GW (G0W0 from PBE) run on YInSc2N4 (P2/m, No. 10) finished: calculated smallest direct gap = 1.561 eV
r2SCAN+D3(BJ) run on FeOCl-type zirconium nitride bromide (remark: doubtful) finished: orientationally averaged effective hole mass (harmonic average) = 0.752 m_0